Calculated properties

diamond cubic Si [Fd-3m], B on Si's site next to interstitial C, charge 0, spin 1/2, about C2v symmetry, nucleus: B with 1 C at 1.47 Å and 2 Si at 2.04 Å, part of the defect, 1.47 Å from the atom with the most spin by PBEsol on HSE06 geometries → isotropic hyperfine parameter a for ¹¹B -16.4 MHz, dipolar hyperfine coupling T of ¹¹B (A∥ = a_iso + 2T) -1.68 MHz, nuclear quadrupole coupling constant of ¹¹B 4.42 MHz, net spin within the atom's Voronoi cell 0.016 electrons
orthorhombic Si₂N₂O (disilicon dinitride oxide) [Cmc2₁], boron–hydrogen complex (B_{Si}–Hᵢ), charge +1, spin 1/2, about C1 symmetry, nucleus: B with 1 O at 1.43 Å and 3 N at 1.52 to 1.70 Å, part of the defect, 1.64 Å from the atom with the most spin by PBEsol on HSE06 geometries → isotropic hyperfine parameter a for ¹¹B -10.4 MHz, dipolar hyperfine coupling T of ¹¹B (A∥ = a_iso + 2T) 1.07 MHz, nuclear quadrupole coupling constant of ¹¹B -0.97 MHz, net spin within the atom's Voronoi cell -0.007 electrons